| formula | space group | case | method | remark | hole conductivity effective mass (directional harmonic mean) [m_0] |
|---|---|---|---|---|---|
| Cs₂SrSnGeS₄ | Cm, #8 | - | r2SCAN | - | 0.598 |
| CsBiS₂ | R3m, #160 | at the lattice parameters of RbBiS₂ | TM | - | 1.257 |
| Al₄InP₂Sb₃ | Imm2, #44 | +1.5% axial strain along [001] at fixed cross-section | WC | - | 0.180 |
| Y₂C₃N₆ | C2/m, #12 | under biaxial strain of +1.2% in the (001) plane | PBEsol | doubtful | 1.456 |